According to r²SCAN, phosphorus at the nitrogen position in MoN (molybdenum mononitride) (No. 194) (sublattice concentration 1/16) has a substitution energy of 1.87 eV.
At the optB88-vdW level, aluminum at the titanium position in 1T-titanium diselenide (No. 164) (sublattice concentration 1/9) (remark: doubtful: it includes the strain energy of another functional's geometry) shows a substitution energy of 1.54 eV.
At the DFT-LDA level, As substituting for Si (next to 4 Co) in Co3NiSi8 (Pmmm) (1 in 16) (remark: doubtful: it includes the strain energy of another functional's geometry) shows a substitution energy of 0.93 eV.
At the PET-OMat-S (machine-learned potential) level, iron at the cobalt position (site 1 of 3) in Al6Co5Ru (No. 123) (sublattice concentration 1/10) shows a substitution energy of 0.48 eV.
According to PET-OMat-S (machine-learned potential), bromine at the sulfur position (next to 3 Sc) in a sheet of Sc2Ge2S5 (sublattice concentration 1/20) has a substitution energy of -0.20 eV.
At the DFT-LDA level, cadmium at the zinc position in SnZnLi2Se4 (No. 82) (sublattice concentration 1/4) (remark: doubtful: it includes the strain energy of another functional's geometry) shows a substitution energy of 0.09 eV.
According to GGA-PBE, cadmium at the tin position in BiSnCu2 (No. 187) (sublattice concentration 1/8) has a substitution energy of 0.25 eV.
According to GGA-PBE, Ca substituting for Y in La3Y (P63/mmc) (1 in 6) has a substitution energy of 0.12 eV.
At the r2SCAN+D3(BJ) level, chlorine at the tellurium position in Hf2S2SeTe (No. 156) (sublattice concentration 1/4) shows a substitution energy of -1.28 eV.
According to PET-MAD-S 1.6 (machine-learned potential), lead at the tin position in hexagonal SnNi3 (sublattice concentration 1/6) has a substitution energy of 1.29 eV.
At the DFT-LDA level, phosphorus at the silicon position in Ge2Si (No. 8) (sublattice concentration 1/10) (remark: doubtful: it includes the strain energy of another functional's geometry) shows a substitution energy of 0.47 eV.
According to GGA-PBEsol, zirconium at the indium position in CdIn2O4 (cadmium indate) (No. 141) (sublattice concentration 1/8) (remark: doubtful: it includes the strain energy of another functional's geometry) has a substitution energy of -4.26 eV.
According to SevenNet-l3i5 (machine-learned potential), cadmium at the tin position in A15 niobium-tin (sublattice concentration 1/8) has a substitution energy of 1.19 eV.
According to GGA-PBE, a chlorine substitutional in Te (tellurium) (No. 152) (sublattice concentration 1/27) (remark: doubtful) has a substitution energy of -0.24 eV.
According to SevenNet-l3i5 (machine-learned potential), tin at the phosphorus position in cristobalite-type boron phosphate (sublattice concentration 1/5) has a substitution energy of 5.46 eV.
At the GGA-PBEsol level, palladium at the platinum position in GaInPt (No. 216) (sublattice concentration 1/8) shows a substitution energy of 0.25 eV.
At the GGA-PBEsol level, Sn substituting for Al in AlTaO4 (I41md) (1 in 6) (remark: doubtful: it includes the strain energy of another functional's geometry) shows a substitution energy of 5.02 eV.
At the GGA-PBEsol level, cadmium at the gallium position in Ga2S2Te (No. 109) (sublattice concentration 1/12) shows a substitution energy of 1.25 eV.
At the GGA-PBEsol level, Sb substituting for Ge (site 5 of 5) in GeC (Cm) (1 in 15) (remark: doubtful: it relaxed to a cell whose proportions differ from the given one's by over 8%) shows a substitution energy of 3.06 eV.
According to GGA-PBEsol, bismuth at the tellurium position (site 5 of 5) in GaIn3GeTe5 (No. 5) (sublattice concentration 1/15) has a substitution energy of 0.63 eV.
At the PET-MAD-S 1.6 (machine-learned potential) level, aluminum at the silicon position (next to 2 Ni and 4 Pt) in NiPt3Si4 (No. 6) (sublattice concentration 1/16) shows a substitution energy of -0.70 eV.
According to GGA-PBE, magnesium at the indium position in InB3P2Sb2 (No. 160) (sublattice concentration 1/4) (remark: doubtful) has a substitution energy of -1.01 eV.
At the r2SCAN+rVV10 level, indium at the niobium position in W3NbTe8 (No. 6) (sublattice concentration 1/4) (remark: doubtful: it includes the strain energy of another functional's geometry) shows a substitution energy of 2.79 eV.
At the PBE+D3(BJ) level, sulfur at the bromine position in CdI2-type magnesium bromide ((0001)-oriented, in-plane biaxial strain of -0.5%, 1 of 18 sites doped) shows a substitution energy of 2.50 eV.